[PET-OMAD-S (machine-learned potential)] ordered PbS0.5Se0.5 (space group Fd-3m, no. 227): bulk elastic modulus = 51 GPa
[DFT-r2SCAN] germanium monosulfide (space group Fm-3m, no. 225), on the lattice of GeSe: bulk elastic modulus = 41 GPa [observed: unstrained GeS (alpha-SnS type, Pnma): bulk modulus = 40.7 GPa]
[PET-OMat-S (machine-learned potential)] Fe-Co-Ag compound Fe2Co3Ag3 (space group P4mm, no. 99): bulk elastic modulus = 122 GPa
[PET-MAD-S 1.6 (machine-learned potential)] YScGaN3 (yttrium scandium gallium nitride) (space group P3m1, no. 156): bulk elastic modulus = 187 GPa
[DFT-r2SCAN] hexagonal diamond silicon (space group P6_3/mmc, no. 194): bulk elastic modulus = 97 GPa [observed: Si (Fd-3m): bulk modulus = 98.8 GPa (isothermal)]
[MACE-MPA-0 (machine-learned potential)] La-Au-In compound LaAuIn (space group P-62m, no. 189): bulk elastic modulus = 65 GPa
[PET-MAD-S 1.6 (machine-learned potential)] NaInGeF6 (space group F-43m): bulk elastic modulus = 35 GPa
[PET-OMat-S (machine-learned potential)] Cr6AlSiC4 (space group P-6m2): bulk elastic modulus = 200 GPa